crystal & symmetry & system & method & remark & result \\
\hline
a-InGaZnO$_4$ at a low density of 5.24 g/cm³ & - & Zn atom (bonded to 5 O; 3.04 Å from the defect) at interstitial H (charge +1; as a hydroxyl; nearest metals Ga at 2.4 Å, Zn at 2.5 Å, In at 2.9 Å, Zn at 2.9 Å and Zn at 3.0 Å) & r2SCAN meta-GGA & not checked against measurements; a learned potential made the glass; includes a lasting rearrangement of the glass; without the cell's charged background, about 0.2 eV higher per unit of positive charge; with the core hole its sign may differ & initial-state zinc 1s core-electron binding energy minus its mean value in the film without defects 0.23 eV; initial-state chemical shift of the Zn 1s XPS binding energy from the same atom's defect-free value 0.02 eV \\
gas-phase dissociative ionization e⁻ + Ga(EtCp)Me2 → Ga(EtCp)Me⁺ + CH3 + 2 e⁻ & - & - & B2GP-PLYP-D3(BJ)//ωB97X-D3(BJ) & not checked against measurements & minimum energy thermochemically required for the reaction at 0 K 8.29 eV \\
pristine (0001) facet of α-phase Al$_2$O$_3$ & - & surface O atom (bonded to 2 Al, and to Si of the adsorbate; 0.1 Å above the adsorbate-free surface's top heavy atom) beside the adsorbed product of the step SiMe2(NMe2)2 → SiMe2(NMe2)* + NMe2*, coverage 0.73 per nm² & r2SCAN+rVV10 & the product may have lower forms & min. O-Al bond distance 1.86 angstrom; longest O–Al bond length 1.92 angstrom; O–Si bond length to the adsorbate 1.70 angstrom \\
reaction cyclo[CH(SiCl2)CHCHCHCH]* → cyclo[CH(SiCl)CHCHCHCH]* + Cl* on Si-terminated ZrSi2(021) (axes c < a < b) & - & - & harmonic transition-state theory on rev-vdW-DF2 & this method missed its lab check on barriers & log10 k$_{fwd}$ (s⁻¹) at 200 °C 6.8; log10 k$_{fwd}$ (s⁻¹) at 300 °C 8.1; log10 k$_{fwd}$ (s⁻¹) at 400 °C 9.0; log10 k$_b$ (s⁻¹ per site, unit coverages) at 300 °C 3.2 \\
SiO$_2$ on the polar planes of GaN & - & Si atom (bonded to 4 O at 1.57 to 1.82 Å; 2.8 Å from the defect's centre; 4.0 Å into the amorphous SiO2 from the interface at the Ga face (0001) of GaN) at an O vacancy (charge +2; 3.6 Å into the amorphous SiO2 from the interface at the Ga face (0001) of GaN) in a stack & r2SCAN ΔSCF on HSE06 geometries & atoms' shifts narrowly missed their lab check; one small model of the interface; atoms move off their sites; the frozen core made Si's shifts 12% too large in test molecules & Si 2p BE shift (reference: mean peak position inside the amorphous SiO$_2$, defect absent) 1.92 eV \\
SiCl$_2$(ads) → SiCl(ads) + Cl(ads) on Si-terminated tetragonal MoSi$_2$(112) & - & - & optB88-vdW//rev-vdW-DF2 & not checked against measurements; the surface itself rearranges & ΔE$_r$ (each adsorbed species calculated separately) -0.18 eV \\
gas-phase dissociative electron attachment e⁻ + ZnMe(CF3) → ZnMe⁻ + CF3 & - & - & B2GP-PLYP-D3(BJ)//ωB97X-D3(BJ) & not checked against measurements & minimum energy thermochemically required for the reaction at 0 K 2.38 eV \\
gas-phase ion-pair formation e⁻ + Ru(allyl)(cod) → Ru(allyl)⁻ + cod⁺ + e⁻ & - & cod: 1,5-cyclooctadiene & B2GP-PLYP-D3(BJ)//ωB97X-D3(BJ) & not checked against measurements; a ground state's spin is unsure; lacks the spin-orbit correction & minimum energy thermochemically required for the reaction at 0 K 11.51 eV \\
Mg$_3$Pt$_2$Al & #227 & r2SCAN structure & PBEsol + Boltzmann transport with a constant mean free path & the same calculation in r2SCAN missed its lab check & n$_H$(295 K) from the magnitude of the mean Hall coefficient 8.23 ×10²² cm⁻³; Hall mobility at 295 K divided by the mean free path in nm 0.421 cm2/V·s \\
hafnium zirconate (HfZrO$_4$) & #65 & B substitutional on Zr & DD-RSH-CAM & this method missed its lab check & transition level ε(+3/0) measured from the VBM 1.83 eV; transition level ε(+3/0) measured down from the CBM 4.62 eV; transition level ε(0/-1) measured from the VBM 1.90 eV; transition level ε(0/-1) measured down from the CBM 4.56 eV \\
H at the Σ9 (221)[1-10] symmetric tilt grain boundary in fcc Cu & - & 1.3 solute atoms per nm² & RPBE & the same calculation in r2SCAN missed its lab check & segregation energy at the most stable site, relative to the most stable site in bulk Cu (negative = bound) -0.15 eV \\
P21/c phase of HfO$_2$ & - & clamped to the polar phase's (111) plane at -3% biaxial strain, in its own lowest orientation & r2SCAN+rVV10 & the monoclinic phase is strongly distorted & average effective coordination number of Hf 6.4; d$_{mean}$(Hf), bond length 2.104 angstrom; average effective coordination number of O 3.3; d$_{mean}$(O), bond length 2.109 angstrom \\
wurtzite AlN with Y on 4.17% of the cation sites & - & stress-free, one quasi-random Al46Y2N48 cell & r2SCAN meta-GGA & the same calculation in r2SCAN+rVV10 missed its lab check & high-frequency dielectric constant perpendicular to the c axis 4.32; ε$_∞$ parallel to c 4.49 \\
the reaction AlH3(N(CH3)3)* → AlH2(N(CH3)3)* + H* on Al/Ni-terminated NiAl(110) precovered with 22.4 Ni per nm² & - & 0.94 nm² cell & harmonic transition-state theory on RPBE//rev-vdW-DF2 & a bond is so stretched that an adsorbate may be little more than its pieces; an adsorbed state may be short-lived; it may split as it lands; may be too fast, as any rise to the separated fragments isn't counted & log10 k$_{fwd}$ (s⁻¹) at 200 °C 13.0; log10 k$_{fwd}$ (s⁻¹) at 300 °C 13.1; log10 k$_{fwd}$ (s⁻¹) at 400 °C 13.1 \\
*H$_2$O → *OH + *H on the Al/Rh-terminated RhAl(110) facet & - & - & harmonic transition-state theory on RPBE//rev-vdW-DF2 & - & log10 k$_{fwd}$ (s⁻¹) at 200 °C 7.4; log10 k$_{fwd}$ (s⁻¹) at 300 °C 8.3; log10 k$_{fwd}$ (s⁻¹) at 400 °C 8.8; log10 k$_b$ (s⁻¹ per site, unit coverages) at 300 °C 4.7; log10 of the reactive uptake coefficient per gas-surface collision at T = 300 °C -5.8 \\
bare Mo(110) & - & reaction Ru(tmm)(CO)3 → Ru(tmm)(CO)2* + CO* (Ru(tmm)(CO)3 = tricarbonyl(trimethylenemethane)ruthenium) at a full inhibitor layer of trimethoxy(propyl)silane (bound by Si(nPr)(OMe)3 → SiC5H13O2* + CH2O* + ½ H2; 2.0 per nm²), 1.54 nm² cell, gas at 10 Pa & transition-state theory on rev-vdW-DF2//r2SCAN+rVV10 & not checked against measurements; from a constrained structure, not a true saddle; the inhibitors move aside, over an unknown barrier; the top may be a constrained point on the way into the layer; with estimated vibrations & log10[k(250 °C)/s⁻¹] for the adsorbed precursor state reacting 1.2 \\
anation of [Ga(H$_2$O)$_6$]³⁺ by CN⁻ in aqueous medium to yield [Ga(CN)(H$_2$O)$_5$]²⁺ and H$_2$O & - & ligand, in any protonation state: cyanide & PBE0-D3(BJ)/SMD//B3LYP-D4 with no outer waters & the same calculation in ωB97M-V/SMD missed its lab check; the method's mean absolute error on like measurements is 8.8 log units & log stability constant (log₁₀ K) at 25 °C 15.3 \\
gas-phase reaction Si(iBu)4 → Si(iBu)3 + iBu & - & - & a collision-limit estimate on r2SCAN-D4//PBE0-D3(BJ) & not checked against measurements & upper limit of log10 k∞ (k∞ in s⁻¹) at 200 °C -14.4; upper limit of log10 k∞ (k∞ in s⁻¹) at 300 °C -8.0; upper limit of log10 k∞ (k∞ in s⁻¹) at 400 °C -3.6 \\
carborundum (SiC) & #186 & interstitial H at the Si core of the basal 90° Shockley partial, 4H polytype, Burgers vector 1/3⟨1-100⟩, line along ⟨11-20⟩, glide plane (0001), core structure: glide set, with the double-period reconstruction, one defect per 12.3 Å of line & HSE06 on r2SCAN geometries & not checked against measurements & most stable charge state at the dislocation core with the Fermi level at mid-gap 1 e; ground-state charge of the defect in bulk material away from the dislocation, E$_F$ at the middle of the band gap 1 e; charge transition level ε(+1/-1) at the dislocation core, relative to the bulk VBM 2.09 eV; bulk defect level (+1/-1) above E$_v$ 1.77 eV \\
a-SiO$_2$ with a surface OH coverage of 4.1 per nm² & - & reaction O-[C4H12NSi]* + HfCp2Me2 → O-Hf(C5H5)2Me* + [C4H12NSi]Me (HfCp2Me2 = bis(cyclopentadienyl)dimethylhafnium) at a full inhibitor layer of bis(dimethylamino)dimethylsilane (bound by SiMe2(NMe2)2 + H* → SiC4H12N* + C2H7N; 2.1 per nm²), less one molecule per cell,, 1.45 nm² cell & HSE06-D3(BJ)//r2SCAN+rVV10 & not checked against measurements; one patch of a glass that a learned potential made; the reference layer relaxed to a lower form; the slab has a lower form & energy change of reaction from isolated reactants to adsorbed products -0.41 eV; ΔE$_{rxn}$ (separated reactants → separated products) -0.37 eV \\
NH$_2$ on p(2×2)-O/Ir(111), 0.25 ML O in fcc hollows & - & coverage 0.98 per nm², intact & vdW-DF2 & not checked against measurements & adsorption energy, defined as E(adsorbate/surface) − E(surface) − E(free adsorbate) -2.19 eV \\
wurtzite-type Al$_{0.67}$Sc$_{0.33}$N doped with hafnium on 4.17% of the cation sites and carbon on 4.17% of the anion sites & - & stress-free, one quasi-random Al30Sc16Hf2C2N46 cell & r2SCAN meta-GGA & the same calculation in r2SCAN+rVV10 missed its lab check & high-frequency dielectric constant perpendicular to the c axis 5.21; ε$_∞$ parallel to c 5.55 \\
amorphous In-Ga-O with In:Ga = 1:5 & - & O atom (neighbours Ga at 1.83 Å (which has 3 O), Ga at 1.89 Å (5 O), Ga at 1.99 Å (5 O); 2.93 Å from the defect) at an O vacancy (charge +1; the missing O was bonded to 3 Ga; nearest metals Ga at 1.8 Å, Ga at 1.8 Å, Ga at 2.1 Å, Ga at 3.6 Å and Ga at 3.7 Å) & LAK on r2SCAN geometries & not checked against measurements; a learned potential made the glass; this form is never the stable one in HSE06 & isotropic hyperfine interaction constant of the ¹⁷O nucleus -54.9 MHz; ¹⁷O hyperfine principal value (smallest in magnitude) -43.3 MHz; intermediate-magnitude principal value of the ¹⁷O hyperfine tensor -43.5 MHz; ¹⁷O hyperfine coupling A$_{zz}$ (largest-magnitude principal value) -77.8 MHz \\
bond scission in adsorbed SiHCl$_3$ yielding SiCl$_3$* + H* on the Si/Ti-terminated (131) plane of the C54 polymorph of TiSi$_2$ (Miller indices for a < b < c) & - & - & harmonic transition-state theory on RPBE//rev-vdW-DF2 & further bonds break past the saddle & log10 k$_{fwd}$ (s⁻¹) at 200 °C 12.1; log10 k$_{fwd}$ (s⁻¹) at 300 °C 12.3; log10 k$_{fwd}$ (s⁻¹) at 400 °C 12.4; log10 k$_b$ (s⁻¹ per site, unit coverages) at 300 °C 2.8; log10 of the reactive uptake coefficient per gas-surface collision at T = 300 °C -4.3 \\
dissociative ionization of gaseous TiBr by electron impact to form Ti⁺ + Br + 2 e⁻ & - & - & CCSD(T)//ωB97X-D3(BJ) & not checked against measurements; includes a large, rough spin-orbit shift & minimum energy thermochemically required for the reaction at 0 K 10.65 eV \\
gas-phase reaction GeF4 + H2S → GeF3(SH) + HF & - & - & CCSD(T)//PBE0-D3(BJ) & not checked against measurements & enthalpy change of the reaction at 298 K 1.2 kJ/mol \\
gaseous SiMe3(dmae)⁺ & - & doublet, cation of: (2-dimethylaminoethoxy)trimethylsilane & ωB97X-D3(BJ) & - & center–ligand internuclear distance R(Si–C) 1.853 angstrom; r(Si-O) 1.703 angstrom; r(Si-N) 4.454 angstrom; minimum C-Si-C angle 111 °; largest carbon–silicon–carbon bond angle 113 °; smallest carbon–silicon–nitrogen angle 101 ° \\
gas-phase DEA reaction e⁻ + RuF → Ru⁻ + F & - & - & r2SCAN-D4//ωB97X-D3(BJ) & not checked against measurements; includes a large, rough spin-orbit shift; an atom's spin-orbit lowering may be too small & minimum energy thermochemically required for the reaction at 0 K 3.54 eV \\
gold (Au) & #225 & Li on Au's site at the top of the slip by 1/6[11-2] on (111) & r2SCAN meta-GGA & not checked against measurements & ΔE$_{seg}$ (site adjacent to the fault plane, nearest position, negative = segregation favored) 0.071 eV; E$_{seg}$ at the most stable site near the fault, negative for binding 0.001 eV; Δγ per 1% of sites (dilute random solution estimate) 1.6 mJ/m² \\
perovskite modification of LaScO$_3$ & - & (110) film at 0% biaxial strain, space group P-1, pseudocubic axes a ≤ b & GGA-PBEsol & the same calculation in PBEsol on the r2SCAN+rVV10 structure missed its lab check & ion-clamped dielectric constant in the a direction 4.97; ion-clamped dielectric constant along b 5.14; optical dielectric constant along the c axis 5.14 \\
gas-phase reaction MoF6 + SiH3NHSiH3 → Mo(N(SiH3)2)F5 + HF & - & second reactant: a molecular model of an imide bridge; surface modeled: silicon nitride & ωB97M-V//ωB97X-D3(BJ) & not checked against measurements & activation enthalpy at 298 K relative to the separated reactants on the singlet surface 79.8 kJ/mol \\
gaseous Al(OiPr)2 & - & name: diisopropoxoaluminium & PBE0-D3(BJ)//ωB97X-D3(BJ) & not checked against measurements & first vertical ionization energy 7.87 eV; adiabatic ionisation potential (AIP) for forming the rearranged cation 6.52 eV; vertical electron affinity EA_v 0.98 eV; EA_ad 1.47 eV; vertical detachment energy (VDE) of the anion 1.88 eV \\